Calculated properties

Calculations on Ge on Si's site next to Zn on Si's site in diamond cubic Si (Fd-3m) (charge 0, spin 1, about Cs symmetry, nucleus: Si with 4 Si at 2.36 to 2.37 Å, 7.73 Å from the atom with the most spin, mean of 2 alike) with r²SCAN on HSE06 geometries (remark: the ground state is unsure) yield a net spin on the atom (in its Voronoi cell) of 0.032 electrons.

With r²SCAN+rVV10, we obtain for Ba-doped monoclinic HfO<sub>2</sub> (P21/c) with Ba on 3.12% of cation sites and charge-compensating vacancies on 1.56% of O sites (fully relaxed, single Hf<sub>31</sub>BaO<sub>63</sub> SQS) a density of 10.048 g/cm³ and an effective polar phonon frequency of 338 cm-1.

Calculations on the gas-phase dissociation Rh(EtCp)(C2H4)⁻ → Rh(C2H4) + EtCp⁻ with ωB97M-V//ωB97X-D3(BJ) (remark: not checked against measurements) yield a dissociation energy at 0 K of 2.50 eV.

Calculations on CH<sub>3</sub>NC(CH<sub>3</sub>)NCH(ads) → CH<sub>3</sub>NC(CH<sub>3</sub>)NC(ads) + H(ads) on NiAl(110) with mixed Al/Ni termination with rev-vdW-DF2 (remark: not checked against measurements) yield a reaction energy (each species adsorbed separately) of 0.21 eV.

With r²SCAN, we obtain for N on O's site in amorphous In-Zn oxide (In:Zn = 2:1) (at an O site originally bonded to In at 2.09 Å, In at 2.22 Å, In at 2.25 Å, Zn at 2.47 Å) (remark: a learned potential made the glass; not checked against measurements, and a related check on crystals missed; a single hole may be bound too weakly; one site in one model; includes a lasting rearrangement of the glass) a transition level below conduction band (0/-1) of 0.66 eV and a transition level above valence band (0/-1) of 0.23 eV.

With PBE0-D3(BJ) on r²SCAN+rVV10 geometries, we obtain for one NO molecule in amorphous hydrogenated silicon carbide (a-SiC:H) containing 42 at.% hydrogen (Si<sub>40</sub>C<sub>44</sub>H<sub>60</sub> model) (at the bottleneck found in one amorphous cell, encircled by 9 Si and 9 C atoms, centered 1.74 Å from the closest unperturbed network atom, O and H making the closest contact at 1.89 Å) (remark: not checked against measurements; the glass is a bond-switching model; the search can miss sites where the gas takes an electron or reacts; for the intact gas, which may also react with the glass; the gas is partly an ion, which semilocal DFT favours; the barrier is only a lower bound for its path; a lower path may be missing) a barrier to permeation (highest point of the easiest path through the glass, relative to the free gas) of 1.44 eV and a barrier to diffusion (highest point of the easiest path through the glass, relative to the lowest site) of 1.54 eV.

With transition-state theory on optB88-vdW//r²SCAN+rVV10, we obtain for the reaction HfCp(NMe2)3 → C11H22HfN3* + H* (by C-H scission; HfCp(NMe2)3 = (cyclopentadienyl)tris(dimethylamido)hafnium) at a full inhibitor layer of 1-octanethiol (bound by OctSH → C8H17S* + ½ H2; 6.1 per nm²) on clean copper (111) surface (1.48 nm² supercell, gas pressure 10 Pa) (remark: not checked against measurements; a structure isn't fully relaxed; a surface atom is drawn up, over an unknown barrier; from a constrained structure, not a true saddle; its electronic state is in doubt; the final products' energy is unknown; with estimated vibrations) a log10 of the net rate per site in s⁻¹, ignoring competing reactions (150 °C) of -46.2, a log10 of the net rate per site in s⁻¹, ignoring competing reactions (250 °C) of -37.9 and a log10 of the net rate per site in s⁻¹, ignoring competing reactions (350 °C) of -32.2.

Calculations on anatase TiO2 with 4 La for Ti and 2 O vacancies in 8 formula units (lowest arrangement found, stress-free, space group P21/c, the ideal anatase cell's axes a ≤ b) with PBEsol on r²SCAN+rVV10 geometries (remark: not checked against measurements; the anatase cell is probably only metastable; the anatase cell is partly reconstructed) yield a mean Born effective charge of Ti along a of 4.22 e, a mean Born effective charge of Ti along b of 4.09 e, a mean Born effective charge of Ti along c of 4.27 e, a mean Born effective charge of La along a of 4.42 e, a mean Born effective charge of La along b of 4.10 e and a mean Born effective charge of La along c of 4.64 e.

With DD-r²SCAN, we obtain for Rh at an interstitial site in beta-N<sub>4</sub>Si<sub>3</sub> (total spin moment of 1 μB in the -2 charge state and 0 μB in the -3 charge state) (remark: one charge is never the lowest (negative U); the same atoms are lower as another defect; such values missed their lab check) a relaxation energy (charge -2, from the geometry of charge -3) of 0.99 eV, a Huang Rhys factor (charge -2, from the geometry of charge -3) of 21, an effective phonon energy (charge -2, along the -2/-3 configuration coordinate) of 41 meV, a relaxation energy (charge -3, from the geometry of charge -2) of 1.42 eV, a Huang Rhys factor (charge -3, from the geometry of charge -2) of 20 and an effective phonon energy (charge -3, along the -2/-3 configuration coordinate) of 65 meV.

With optB88-vdW//rev-vdW-DF2, we obtain for IrO(N,N'-dimethylacetamidinato) on the (111) surface of iridium (Me-amd: N,N'-dimethylacetamidinate) (remark: the same calculation in rev-vdW-DF2 missed its lab check) a formation energy (against Ir(s), CH4(g), NH3(g), H2O(g) and H2(g)) of 4.18 eV.

Calculations on an intermediate of the gas-phase ligand exchange Mo(CH2CHCH2)Cp(CO)2 + AlH3 → MoH(CH2CHCH2)(CO)2 + AlH2Cp (total spin 0, having both the existing and the new bonds) with ωB97X-D3(BJ) yield a Mo-C distance (bond that the reaction breaks) of 2.65 Å, a Mo-C Mayer bond order (bond that the reaction breaks) of 0.48, a Al-H distance (bond that the reaction breaks) of 1.71 Å, a Al-H Mayer bond order (bond that the reaction breaks) of 0.52, a Mo-H distance (bond that the reaction forms) of 1.85 Å and a Mo-H Mayer bond order (bond that the reaction forms) of 0.44.

With r²SCAN, we obtain for hexagonal Au<sub>5</sub>Sr (P6/mmm) (remark: not checked against measurements) a Fermi surface area summed over both spins of 23.7 Å⁻², a mean Fermi velocity of 10.3 ×10⁵ m/s and a density of states at the Fermi level of 0.330 states/(eV atom).